compound; symmetry; theory; remark; mixing energy relative to Sr2TiHfO6 and Ba2TiHfO6 in the I4/m structure [meV atom⁻¹]
BaSrTiHfO6; I-4; DFT (PBEsol); doubtful: the cell and its end members may not have kept one structure; 8.707